crystal & space group & system & measured & theory & remark & effective mass of electrons [m0] \\
\hline
Ba$_{2}$OI$_{2}$ & #72 & - & - & DFT-LDA & - & 0.50 \\
ordered Cd$_{0.5}$Zn$_{0.5}$S$_{0.5}$Se$_{0.5}$ & #25 & - & - & DFT (PBEsol) & - & 0.10 \\
NaOH & R3m & - & - & AM05 & - & 0.44 \\
GeSi$_{2}$O$_{6}$ & #21 & under biaxial strain of +1.6% in the (010) plane & - & DFT (PBEsol) & - & 0.54 \\
ordered BaZr$_{0.5}$Ti$_{0.5}$O$_{3}$ & #99 & under biaxial strain of +2% in the (001) plane & - & DFT (PBE) & - & 0.68 \\
Ge2N2O & Cmc21 & - & - & DFT (PBE) & - & 0.32 \\
scandia & #164 & - & - & r2SCAN meta-GGA & - & 0.93 \\
HfSnSi$_{2}$O$_{8}$ & #44 & - & - & r2SCAN meta-GGA & - & 0.36 \\
ordered Ge$_{0.125}$Si$_{0.875}$C & #6 & - & - & TPSS & doubtful & 0.35 \\
Y2ScAlO6 & P4/mmm & on the lattice of La2ScAlO6 & - & DFT (PBE) & - & 0.54 \\
ordered Hf$_{0.5}$Ti$_{0.5}$O$_{2}$ & #113 & - & - & PW91 & doubtful & 3.45 \\
AlGaO$_{3}$ & #8 & under biaxial strain of +0.75% in the (100) plane & - & DFT (PBEsol) & - & 0.31 \\
ordered Sr$_{0.5}$Ca$_{0.5}$HfO$_{3}$ & #225 & - & - & LDA+U & - & 0.49 \\
titanium orthosilicate & #3 & under an applied pressure of 5 GPa & - & AM05 & doubtful & 2.82 \\
CdCaAsBr & #25 & - & - & revPBE+D3(BJ) & - & 0.26 \\
Cd2SnGeO6 & R3 & - & - & DFT-LDA & - & 0.16 \\
Cr$_{2}$GeO$_{4}$F$_{2}$ & #62 & constrained to the V$_{2}$GeO$_{4}$F$_{2}$ lattice & - & DFT (PBEsol) & - & 1.40 \\
cubic CsPbBr3 & Pm-3m & -1.6% uniaxial strain along [111] & - & DFT (PBEsol) & doubtful: the result may have an error that comes from the set-up or the analysis & 0.19 \\
potassium iodide & #221 & - & KI (NaCl structure, Fm-3m): electron mass 0.398 m_e (band mass, not polaron mass) & DFT (PBEsol) & - & 0.28 \\
ordered Ge$_{0.3125}$Si$_{0.6875}$ & #6 & +1% biaxial strain parallel to (001), zero out-of-plane strain & - & r2SCAN meta-GGA & - & 0.27 \\
LuCsS$_{2}$O$_{8}$ & #12 & under biaxial strain of +1% in the (100) plane & - & PBE+D3(BJ) & - & 0.60 \\
HgZnCd$_{4}$Te$_{6}$ & #6 & - & - & r2SCAN+D3(BJ) & - & 0.07 \\
ZnCaO$_{2}$ & #166 & - & - & DFT (PBE) & - & 0.32 \\
rock-salt NaBr & Fm-3m & at 4.5 GPa & - & DFT (PBEsol) & - & 0.29 \\